First-principles data

[HSE06] ZB GaAs, oxygen–silicon complex (O_{As}–Si_{As}), charge -1, spin 1/2, about C1 symmetry, nucleus: As with 4 Ga at 2.44 to 2.47 Å, 2.47 Å from the atom with the most spin (remark: this charge is never the stable one; the sign means little, as η is near 1): ⁷⁵As nuclear quadrupole coupling constant = -15.7 MHz, EFG asymmetry parameter η = 0.93